Calculated properties

DFT (PBEsol) predicts that the band of the antisymmetric Hf-O stretch of O bonded to C and Hf (one mode per cell) at the reacting site after the step O-Hf(OMe)3* → O-HfH(OMe)2* + H2C=O (earlier: Hf(OMe)4 monomer binds at O-H and loses OMe as MeOH) on hydroxylated α-cristobalite SiO₂(101) (single silanols, 4.9 OH/nm²) (1.6 nm² cell) (remark: another conformer than in r2SCAN+rVV10; the product may have lower forms) has a mean bond distance of the stretching bonds of 2.008 Å.